α-Al2O3 (R-3c), C on O's site next to Si on Al's site, charge -3
functional: DFT-r2SCAN
remark: such values missed their lab check, which had only other elements
ΔE<sub>B</sub>(Al 2p) w.r.t. perfect bulk (initial-state approx., 1 atom, 2.4 Å from defect center): -2.31 eV
ΔE<sub>B</sub>(Al 2p) w.r.t. perfect bulk (initial-state approx., 1 atom, 2.5 Å from defect center): -2.06 eV
ΔE<sub>B</sub>(Al 2p) w.r.t. perfect bulk (initial-state approx., 1 atom, 2.7 Å from defect center): -1.97 eV
ΔE<sub>B</sub>(Al 2p) w.r.t. perfect bulk (initial-state approx., 1 atom, 3.0 Å from defect center): -1.38 eV
ΔE<sub>B</sub>(Al 2p) w.r.t. perfect bulk (initial-state approx., 1 atom, 3.2 Å from defect center): -1.73 eV

aluminum nitride, Hf<sub>Al</sub>-B<sub>Al</sub>, charge state -1
functional: DFT-r2SCAN
remark: such values missed their lab check, which had only other elements; the ground state's spin is unsure
ΔE<sub>B</sub>(Al 2p) w.r.t. perfect bulk (initial-state approx., 1 atom, 2.3 Å from defect center): -0.61 eV
ΔE<sub>B</sub>(Al 2p) w.r.t. perfect bulk (initial-state approx., 1 atom, 2.7 Å from defect center): -0.26 eV
ΔE<sub>B</sub>(Al 2p) w.r.t. perfect bulk (initial-state approx., 1 atom, 2.9 Å from defect center): -0.30 eV
initial-state ΔE<sub>B</sub>(Al 2p), defective minus perfect crystal, for a single atom 3.4 Å from the defect centre (lower signed value of 2 site types there): -0.40 eV
initial-state Al 2p core-level binding energy shift relative to the pristine crystal for an atom 3.4 Å from the defect center (higher value of 2 inequivalent site types at that distance): -0.28 eV
ΔE<sub>B</sub>(Al 2p) w.r.t. perfect bulk (initial-state approx., 1 atom, 4.4 Å from defect center): -0.96 eV